Simulation summary

At the GGA-PBE level, Pb5CdTe6 (C2/m) (+4.5% uniaxial strain along [010], other dimensions held) shows a strain energy of 11.99 meV/atom and a uniaxial stress (tension positive) of 2.257 GPa.
At the LDA level, NbWS4 (P-6m2, No. 187) shows a formation enthalpy of -1.30 eV atom⁻¹.
According to LAK, Ag2SnWO6 (R-3, No. 148) has a directional harmonic mean hole mass ⟨1/m_h*⟩⁻¹ of 2.022 mₑ.
At the PET-MAD-S 1.6 (machine-learned potential) level, elpasolite (K2NaAlF6) (biaxially strained by -0.75% in the (111) plane) shows a strain energy of 0.497 meV/atom and an avg. in-plane stress (+ = tension) of -0.781 GPa.